intact H2 molecule in the interstitial space of amorphous In–Ga–Zn oxide (In/Ga/Zn = 1/3/2), Fermi energy at the conduction band edge, relative to gaseous H2 by r²SCAN (remark: a learned potential made the glass; not checked against measurements) -> standard deviation over sites beside voids of the formation energy (charge 0, where H2 stays whole) 0.10 eV
amorphous mixed oxide of indium, gallium and zinc in the atomic proportions 4:2:3, H atom (neighbours Zn at 1.72 Å (which has 4 O), In at 2.38 Å (5 O); nearest O at 2.33 and 2.63 Å) with the most spin in its sphere at interstitial H (charge 0; as H on metal; nearest metals Zn at 1.7 Å, In at 2.4 Å, Zn at 3.0 Å, In at 3.2 Å and Zn at 3.2 Å) by r²SCAN (remark: a learned potential made the glass; the structure isn't a minimum in HSE06; this form is never the stable one in HSE06) -> net s spin on the atom (in its PAW sphere) 0.221 electrons
β-Si3N4(0001) with 6.0 NH2 and 6.0 NH per nm², reaction N-H* + SiH3(NSi2H6) → N-SiH2(NSi2H6)* + H2 (first ligand exchange), 1.50 nm² cell by transition-state theory on rev-vdW-DF2//r2SCAN+rVV10 (remark: r2SCAN+rVV10 missed its lab check on barriers) -> log10 of the rate constant of crossing the barrier in s⁻¹ (from the adsorbed state, 300 °C) 1.5, log10 of the rate constant of crossing the barrier in s⁻¹ (from the adsorbed state, 400 °C) 2.9
an adlayer of atomic Si on Si-terminated C49-TiSi2(021) (axes a < c < b), 1.36 nm² cell by RPBE//rev-vdW-DF2 (remark: not checked against measurements; at best metastable in rev-vdW-DF2) -> mean formation energy per adsorbate (14.7 per nm², against SiH4(g) and H2(g)) 0.06 eV, mean formation energy per adsorbate (18.4 per nm², against SiH4(g) and H2(g)) 0.24 eV